DFT results

| Formula | Space group | System | Theory | Remark | Isotropic ¹⁷O HFCC [MHz] | A$_{dip}$(¹⁷O) (A∥ = A$_{iso}$ + 2A_dip) [MHz] | ¹⁷O NQCC [MHz] | Voronoi spin population of the atom [electrons] |
|---|---|---|---|---|---|---|---|---|
| α-quartz SiO$_{2}$ | - | complex formed by a vacancy on the Si sublattice and a Li interstitial defect, charge -2, spin 1/2, about C1 symmetry, nucleus: O with 1 Si at 1.60 Å and 1 Li at 1.89 Å, with the most spin | DD-PBE0 on HSE06 geometries | HSE06, which gave the structure, may spread the hole too far | -66.2 | -111 | -12.0 | 0.712 |
| monoclinic HfO$_{2}$ | P2$_{1}$/c | Mo interstitial defect, charge +3, spin 1/2, about C1 symmetry, nucleus: O with 1 Mo at 2.03 Å and 3 Hf at 2.14 to 2.22 Å, 2.03 Å from the atom with the most spin | DD-PBE0 on HSE06 geometries | - | -1.39 | -5.51 | -2.29 | 0.036 |